With DD-PBE0 on HSE06 geometries, we obtain for F on O's site next to S on O's site in monoclinic HfO2 in P21/c (charge 0, spin 1/2, on the O site with 3 Hf at a mean 2.08 Å and the O site with 3 Hf at a mean 2.08 Å, about C1 symmetry, nucleus: Hf with 6 O at 2.03 to 2.32 Å and 1 S at 2.40 Å, 4.45 Å from the atom with the most spin) (remark: this charge is never the stable one) a Voronoi spin population of the atom of 0.006 electrons.
Calculations on Mg on Si's site next to Si on C's site in 4H-SiC in P63mc (4H polytype, charge +1, spin 1/2, on the hexagonal site of Si and the quasi-cubic site of C, about Cs symmetry, nucleus: Si with 3 Si at 2.30 to 2.47 Å, 2 C at 2.31 to 2.33 Å and 1 Mg at 2.46 Å, part of the defect and with the most spin) with PBEsol on HSE06 geometries (remark: this charge is never the stable one) yield a Voronoi spin population of the atom of 0.174 electrons.